Computed values

Cu8Cr4Ge7O24 [P2/m] by r²SCAN+U → formation energy -1.60 eV/atom
Sr2CrRuO6 [Cmc21] by DFT (r2SCAN) → density 5.72 g/cm³, cohesive energy 5.44 eV/atom
PtHf2S5 [P1] by r²SCAN+rVV10 → volume 21.2 Å³/atom
FePdPt [I4mm] by r²SCAN with spin-orbit coupling in second variation → orbital moment of the most magnetic atom in r2SCAN 0.047 μB
Mn2NF [I41/amd] by DFT (r2SCAN) → volume 11.7 Å³/atom
LaMg3N3 [Pc] by r²SCAN+rVV10 → density 4.35 g/cm³, energy above competing phases 61 meV/atom, cohesive energy 4.52 eV/atom
Mo3As5 [Cm] by r²SCAN+rVV10 → net magnetic moment 0.00 μB/atom
NbNi3Se5 [P21/m] by r²SCAN+rVV10 → volume 18.5 Å³/atom